First-principles data

r²SCAN predicts that Ga$_{4}$B$_{4}$P$_{5}$TeSb$_{2}$ (space group P1) (large pair separation) (remark: doubtful: the reference from which the result counts may be unsound) has an E(pair) − E(isolated defects) of 0.051 eV. WC gives Fe$_{4}$ZnGa (space group C2/m) a calculated band-gap energy of 0.00 eV. HSE gives the (10-11) surface of ScInO (space group R-3m) (5.9 Å film) an electronic density of states near the Fermi level (within about 0.2 eV) of 0.173 states/eV per atom. GGA-PBEsol gives the Co$_{2}$PtNi$_{3}$ (010) surface (space group Amm2) (slab thickness = 5.1 Å) a magnetic moment per atom of 1.06 Bohr magnetons per atom.